formula, functional, "Se-L bond length in the reactant (L = leaving ligand, bound through F) [Å]", summed Wiberg-Mayer bond order to the departing ligand, relaxed force constant of the dissociating bond [N/m], atoms-in-molecules (AIM) charge on the leaving ligand in the reactant [e], vertical electronic dissociation energy (unrelaxed fragments) [kJ/mol]
gas-phase reaction SeF2 → SeF + F, PBE0-D3(BJ), 1.730, 0.78, 444, -0.60, 356